Simulation summary

Ca1 Cs1 H4 Rb1 (I4mm)
functional: OFR2
E_f: -0.41 eV/atom

In6P5N (C222)
functional: PET-MAD-S 1.6 (machine-learned potential)
E_f: -0.28 eV/atom